Calculated properties

- Zr5AgSn3 (P63/mcm, no. 193), neutral V_{Ag} defect, periodic cell with 36 atoms: r²SCAN+SOC density of states N(E) averaged over approximately E_F ± 0.4 eV 0.688 states/eV per atom